a MgO/ZnO superlattice (rock salt, (001) orientation) (alternating layers 3 and 1 cation planes thick, mechanically free) was studied in r²SCAN+rVV10 (remark: not checked against measurements), where its formation energy from 0.75 MgO (rock salt) + 0.25 ZnO (wurtzite) equals 35.9 meV per formula unit.